formula, space group, system, functional, E_sol(Zr) [eV], enthalpy of solution of Zr at saturation [eV], relaxation volume of the Zr solute [Å³]
orthorhombic tungsten hemicarbide, -, dilute solid solution of zirconium, DFT-r2SCAN, -1.31, 0.34, 4.7
Ti₈CN₂, C2/m, dilute solid solution of zirconium, DFT-r2SCAN, -0.07, -0.05, 5.1
ZnTi₄N₃, P6₃/mmc, dilute solid solution of zirconium, DFT-r2SCAN, -0.98, 0.66, 3.2
Mn₃FeSi₄, R3, dilute solid solution of zirconium, DFT-r2SCAN, 0.94, 2.76, 12.8
Nb₂B₃, Cmcm, dilute solid solution of zirconium, DFT-r2SCAN, -2.07, 0.17, 2.9
tetragonal tungsten silicide, I4/mmm, dilute solid solution of zirconium, DFT-r2SCAN, -0.30, 1.68, 7.6
V₈C₇, P4₃32, dilute solid solution of zirconium, DFT-r2SCAN, -0.66, 1.34, 7.3
ScTi₄N₆, Cmcm, dilute solid solution of zirconium, DFT-r2SCAN, -4.31, 0.04, 0.4